Simulation summary

compound; space group; case; theory; remark; result
C54 TiSi2; Fddd; Zn on Ti's site; DFT (PBEsol); not checked against measurements; "relaxation volume ΔV_rel 1.6 Å³; strain derivative of the formation energy under tensile biaxial strain in the (001) plane 7 meV/%; dE_f/dε (uniaxial stress ∥ [100], tensile ε > 0) 27 meV/%"
Σ5 (210)[001] symmetric tilt CSL boundary in L1₂ Al₃Sc with Al substituted by Cu; -; 1 solute atom per 1.12 nm²; r2SCAN meta-GGA; not checked against measurements; ΔE_seg for the lowest-energy segregation site, bulk Al₃Sc substitutional reference (negative = attractive) -0.63 eV
an O vacancy near the interface of amorphous Al2O3 on amorphous In3GaZn2O8; -; 4.2 Å into the amorphous Al2O3 from interface 2, at a site bonded to 3 Al; r2SCAN meta-GGA; "one site in one model; one charge is only metastable; the same calculation in HSE06 missed its lab check"; thermodynamic transition level ε(+1/0) relative to the valence band maximum of amorphous In₃GaZn₂O₈ 2.52 eV
H_i in a-In-Ga-Zn-O (In:Ga:Zn = 2:3:1); -; number of atoms: 174, sample index: 1; DD-PBE0; "a learned potential made the glass; not checked against measurements"; "E_CBM − ε(+1/-1) for the lowest-energy site at each q (hydride only at q = -1) -0.45 eV; depth of the thermodynamic transition level ε(+1/-1) below the CBM, using the most stable site for each charge -0.23 eV"